Simulation summary

r2SCAN run on trigonal GaAl₂BAs₄ [P3m1] finished: reciprocal of the direction-averaged inverse hole effective mass = 0.191 m_0
PBEsol run on monoclinic MgGeSbAsO₈ [Cm] finished: conduction-band effective mass = 0.33 m_0
PBEsol run on rhombohedral Ga₂Al₅P₄Bi₃ [R3m] finished: average volume per atom = 24.8 Å³ per atom
HSE06 run on L12 Fe₃Pt [Pm-3m], (111) biaxial strain, ε = +1.5% (remark: doubtful: the cells may be in different spin or electronic states, so their differences needn't come from the stated change; without LO-TO splitting) finished: highest optical phonon frequency at Γ = 295 cm^-1